Simulation summary

| Formula | Symmetry | System | Functional | Remark | Result |
|---|---|---|---|---|---|
| AlB3As4 | Pmm2 | - | PBE+D3(BJ) | - | density of states within about 0.2 eV of the Fermi level 0.057 states/eV per atom |
| C15 LaMg2 | Fd-3m | - | DFT (PBE) | - | density of states within about 0.2 eV of the Fermi level 0.957 states/eV per atom |
| NbWSe2Te2 | P3m1 | -3% biaxial strain in the (0001) plane | rev-vdW-DF2 | - | density of states within about 0.2 eV of the Fermi level 0.717 states/eV per atom; energy relative to the unstrained cell 24.99 meV/atom; mean in-plane stress, positive in tension -5.473 GPa |
| ordered WGe0.5Si1.5 | Amm2 | ε_biax = -3% in the (100) plane | DFT (PBEsol) | doubtful | density of states within about 0.2 eV of the Fermi level 0.089 states/eV per atom |
| CoCu3 | R-3m | ε_biax = -4.5% in the (11-20) plane | vdW-DF2 | - | density of states within about 0.2 eV of the Fermi level 0.661 states/eV per atom; mean Fermi velocity 4.231 10⁵ m/s; spin polarisation near the Fermi level -54.36 %; largest spin moment on one atom 1.644 μB; energy relative to the unstrained cell 35.38 meV/atom; mean in-plane stress, positive in tension -9.902 GPa |
| ordered Zr0.5Ti0.5N | C2/m | - | DFT (PBE) | - | density of states within about 0.2 eV of the Fermi level 0.417 states/eV per atom |
| TaSi3C2Ge2 | P3m1 | - | rev-vdW-DF2 | - | density of states within about 0.2 eV of the Fermi level 0.410 states/eV per atom |
| FeB-type titanium monosilicide | Pnma | - | r2SCAN meta-GGA | - | density of states within about 0.2 eV of the Fermi level 0.276 states/eV per atom |